## CCHCHCHCC(a) → CCHCHCHC(a) + C(a), Al3Sc(111), Al/Sc termination
harmonic transition-state theory on r2SCAN+rVV10//rev-vdW-DF2 results
remark: the same calculation in rev-vdW-DF2 missed its lab check on barriers; an adsorbed atom has sunk below the surface
log10 of the backward rate constant in site⁻¹ s⁻¹ at 300 °C and unit coverages: 2.9

## Fe at the Σ3 (111)[1-10] symmetric tilt grain boundary of bcc Mo, ground-state solute position, one solute per 0.69 nm² of boundary
r²SCAN results
minimum Fe-Mo distance from the solute: 2.38 Å
Bader charge on the Fe solute atom: -0.41 e
Hirshfeld magnetic moment on the Fe solute atom: 2.05 μB
Fe solute Voronoi volume: 14.3 Å3

## tin on the zinc site with added hydrogen near the interface of a-Al2O3 on a-InGaZn4O7, 6.8 Å deep in a-InGaZn4O7, measured from interface 1
HISS results
remark: one site in one model; one charge is only metastable; the glass itself may hold the carrier; the same calculation in HSE06 missed its lab check
defect level (+3/+2) above EV of a-InGaZn4O7: 3.57 eV

## interstitial H in amorphous In-Ga-Zn oxide (In:Ga:Zn = 2:1:1)
HSE06 (relaxed in HSE06) results
remark: a learned potential made the glass; not checked against measurements
site-to-site standard deviation of the minimum single-hop proton migration barrier to another O, q = +1: 0.28 eV